r2SCAN+rVV10 predicts that a neutral Te vacancy in CuInTe2 (I-42d) (Te-rich) has a formation energy E$_f$ of 2.24 eV.
HSE06+D3 predicts that a neutral missing S atom ($\mathrm{v_{S}}$) in Li$_2$Pb$_2$S$_3$ (C2/m, No. 12) (under sulfur-rich conditions) has a formation energy E$_f$ of 2.91 eV.
r2SCAN predicts that a neutral missing N atom ($\mathrm{v_{N}}$) in Sr$_4$ZrN$_4$ (P-1, No. 2) (under nitrogen-rich conditions) has a formation energy E$_f$ of 2.45 eV.
r2SCAN gives a neutral Pt vacancy in AcPt2Al (Pnma) (Pt-rich) a formation energy E$_f$ of 2.14 eV.
r2SCAN predicts that a neutral missing C atom ($\mathrm{v_{C}}$) in HfTiC$_2$ (R-3m, No. 166) (under carbon-rich conditions) has a formation energy E$_f$ of 0.84 eV.
r2SCAN+U predicts that a neutral O vacancy in VMo3O6 (R3) (O-rich) has a formation energy E$_f$ of 5.40 eV.
r2SCAN+rVV10 predicts that a neutral Se vacancy in Cd5Te4Se (I-4) (Se-rich) has a formation energy E$_f$ of 2.94 eV.
HSE06 gives a neutral O vacancy in LiNbO3-type ZnTiO3 (R3c) (O-rich) a formation energy E$_f$ of 5.20 eV.
r2SCAN+rVV10 gives a neutral missing S atom ($\mathrm{v_{S}}$) in TiS$_3$ (P2$_1$/m, No. 11) (under sulfur-rich conditions) a formation energy E$_f$ of 0.38 eV.
r2SCAN gives a neutral missing C atom ($\mathrm{v_{C}}$) in Tb$_2$Mo$_2$C$_3$ (C2/m, No. 12) (under carbon-rich conditions) a formation energy E$_f$ of 1.67 eV.
r2SCAN+rVV10 gives a neutral Cu vacancy in CuCd2GaTe4 (I-4) (Cu-rich) a formation energy E$_f$ of 0.33 eV.
r2SCAN predicts that a neutral missing O atom ($\mathrm{v_{O}}$) in Ti$_3$RuO$_8$ (Immm, No. 71) (under oxygen-rich conditions) has a formation energy E$_f$ of 3.68 eV.
r2SCAN+rVV10 predicts that a neutral missing S atom ($\mathrm{v_{S}}$) in grumiplucite (Bi$_2$HgS$_4$) (under sulfur-rich conditions) has a formation energy E$_f$ of 1.43 eV.
HSE06+D3 predicts that a neutral missing S atom ($\mathrm{v_{S}}$) in Na$_2$Pb$_3$S$_4$ (C2/m, No. 12) (under sulfur-rich conditions) has a formation energy E$_f$ of 2.36 eV.
r2SCAN+U gives a neutral missing vanadium atom ($\mathrm{Va_{V}}$) in Mn$_5$V$_4$O$_{12}$ (C2/c, No. 15) (under vanadium-rich conditions) a formation energy E$_f$ of 3.61 eV.
r2SCAN predicts that a neutral O vacancy in CuCdVO4 (Cmcm) (O-rich) has a formation energy E$_f$ of 4.17 eV.
r2SCAN gives a neutral missing Hf atom ($\mathrm{v_{Hf}}$) in Hf$_3$Si$_2$ (P4/mbm, No. 127) (under hafnium-rich conditions) a formation energy E$_f$ of 3.49 eV.
r2SCAN predicts that a neutral missing N atom ($\mathrm{v_{N}}$) in Mg$_2$TaN$_3$ (C2/m, No. 12) (under nitrogen-rich conditions) has a formation energy E$_f$ of 3.62 eV.
r2SCAN+rVV10 gives a neutral missing Ga atom ($\mathrm{v_{Ga}}$) in Tl$_2$InGaTe$_4$ (I-42m, No. 121) (under gallium-rich conditions) a formation energy E$_f$ of 2.67 eV.
r2SCAN+rVV10 gives a neutral missing Se atom ($\mathrm{v_{Se}}$) in CsAgSe$_4$ (P2$_1$2$_1$2$_1$, No. 19) (under selenium-rich conditions) a formation energy E$_f$ of 0.75 eV.
r2SCAN gives a neutral missing O atom ($\mathrm{v_{O}}$) in ZnMnO$_3$ (R3c, No. 161) (under oxygen-rich conditions) a formation energy E$_f$ of 2.87 eV.
r2SCAN+U predicts that a neutral missing Mn atom ($\mathrm{v_{Mn}}$) in LiMn$_2$F$_7$ (C2/c, No. 15) (under manganese-rich conditions) has a formation energy E$_f$ of 8.23 eV.
r2SCAN+rVV10 predicts that a neutral missing Te atom ($\mathrm{v_{Te}}$) in BiSbTe (Pnma, No. 62) (under tellurium-rich conditions) has a formation energy E$_f$ of 1.50 eV.
r2SCAN gives a neutral Cu vacancy in Cu2HgSiS4 (Pmn21) (Cu-rich) a formation energy E$_f$ of 0.50 eV.
r2SCAN predicts that a neutral missing Fe atom ($\mathrm{v_{Fe}}$) in MnFe$_{14}$Al (Cmmm, No. 65) (under iron-rich conditions) has a formation energy E$_f$ of 1.50 eV.
r2SCAN+U predicts that a neutral missing O atom ($\mathrm{v_{O}}$) in Pb$_2$ZrTiO$_6$ (P4mm, No. 99) (under oxygen-rich conditions) has a formation energy E$_f$ of 5.52 eV.
r2SCAN gives a neutral missing O atom ($\mathrm{v_{O}}$) in Ca$_2$GdO$_3$ (P-3m1, No. 164) (under oxygen-rich conditions) a formation energy E$_f$ of 6.82 eV.
r2SCAN+U gives a neutral V vacancy in NaMnVO4 (Pnma) (V-rich) a formation energy E$_f$ of 8.85 eV.
r2SCAN+rVV10 gives a neutral missing Se atom ($\mathrm{v_{Se}}$) in Cd$_2$AlSbSe$_2$ (P3m1, No. 156) (under selenium-rich conditions) a formation energy E$_f$ of 2.92 eV.
r2SCAN gives a neutral missing Zr atom ($\mathrm{v_{Zr}}$) in Heusler Au$_2$ZrIn (Fm-3m, No. 225) (under zirconium-rich conditions) a formation energy E$_f$ of 1.35 eV.
r2SCAN predicts that a neutral missing Co atom ($\mathrm{v_{Co}}$) in CoRh$_3$Al$_{10}$ (P6$_3$/mmc, No. 194) (under cobalt-rich conditions) has a formation energy E$_f$ of 1.68 eV.
r2SCAN predicts that a neutral Pd vacancy in La3Pd2Al9 (Imm2) (Pd-rich) has a formation energy E$_f$ of 2.59 eV.